First-principles data

1. hexagonal TaRhCo (P6₃/mmc, No. 194), (0001) biaxial strain, ε = -1.5%: MACE-MPA-0 (machine-learned potential) strain energy 11.95 meV per atom, average in-plane stress (tensile positive) -9.410 GPa
2. orthorhombic InGa₅Sb₆ (Pmm2, No. 25): PBEsol lowest optical-branch frequency at the BZ center (negative for an imaginary mode) 36.44 cm⁻¹, mean κ_lat (T = 300 K) 13.55 W/(m·K), orientation-averaged phonon thermal conductivity at 300 K for isotopically pure material 13.70 W/(m·K)